First-principles data

r²SCAN run on Mo (Im-3m), interstitial-substitutional H-S pair (S on the Mo site), 108-site supercell finished: H-S distance (in the most stable configuration found) = 2.18 Å